Simulation summary

Crystal, Symmetry, System, Method, Result, observed
strontium gallium tantalate, "I4/m, No. 87", -, Boltzmann equation in r²SCAN, wave-like tunneling fraction of the lattice thermal conductivity at room temperature calculated with r2SCAN 12.4 %; κ_L anisotropy (max/min) at room temperature from the r²SCAN phonon BTE 1.21; minimum principal component of κ_ph(300 K) from the BTE at the r²SCAN level 4.16 W/m-K; mean relative phonon linewidth at room temperature (r2SCAN) 3.1 %; directionally averaged lattice thermal conductivity κ_L at room temperature from the r2SCAN phonon BTE 4.45 W/m-K, -
Cu2CdSiSe4, Pmn21, -, r²SCAN, electronic part of the relative permittivity at the r²SCAN level 8.14, -
La₃Pd₇Ge₄, "Immm, No. 71", -, "r²SCAN, from the optical spectrum", plasma frequency of the Drude term 2.57 eV, -
marcasite-type copper diselenide, -, -, r²SCAN, ρ_calc 6.26 g cm⁻³; decomposition energy ΔE_d (compound minus competing phases) 2 meV/atom; cohesive energy 3.12 eV atom⁻¹; D(E_F) 0.47 per eV per atom, -
CsCeCuS₃, "Cmcm, No. 63", -, HSE06, theoretical direct gap E_g^dir 1.94 eV, -
Cu₂CdSiTe₄, "Pmn2₁, No. 31", -, r²SCAN+rVV10, ρ_calc 5.86 g cm⁻³; decomposition energy ΔE_d (compound minus competing phases) 11 meV/atom; cohesive energy 3.26 eV atom⁻¹, "Cu2CdSiTe4 (stannite, I-42m): density = 5.86 g/cm³ (300 K, X-ray)"
TaVC, "P2/m, No. 10", (111̄) face, r²SCAN+rVV10, surface energy γ 2.9 J m-2, -
GaAl₂N₃, "Cmc2₁, No. 36", -, r²SCAN, average electron effective mass 0.30 m₀, -